Calculated properties

Formula & Symmetry & Method & Result \\
\hline
CsPOS2 & Immm & r2SCAN+rVV10 & quadrupole coupling size (S) 29.8 MHz; highest NQR line (S) 15.1 MHz \\
ordered Zr$_{0.5}$Ti$_{1.5}$Co & #63 & r²SCAN & elastic constant (C44) 17.1 GPa; elastic constant (C55) 66.9 GPa; elastic constant (C66) 10.6 GPa \\
CsBiFeCl$_6$ (cesium bismuth iron chloride) & #5 & r2SCAN+U+rVV10 & mean Bader basin volume (Cs) 39.1 Å³; mean Bader basin volume (Bi) 20.4 Å³; mean Bader basin volume (Fe) 11.0 Å³; mean Bader basin volume (Cl) 33.2 Å³ \\
Sr$_2$IO$_6$ & #128 & r²SCAN & quadrupole coupling size (I) 54.6 MHz; highest NQR line (I) 16.4 MHz \\